First-principles data

Calculations on the reaction N2H4(g) → N2H3* + H* (dissociative adsorption; N2H3 goes to the Al atom and H to the N atom) at two top atoms that face each other across a trough (bare Al and bare N) on pristine (10-10) facet of AlN (1.23 nm² cell) with r²SCAN+rVV10 yield a TS bond length of the new N-Al bond of 2.00 Å, a TS bond length of the new H-N bond of 1.43 Å, a TS bond length of the scissile N-H bond of 1.25 Å and a lower bound on the imaginary barrier frequency ω‡ of 982 cm⁻¹.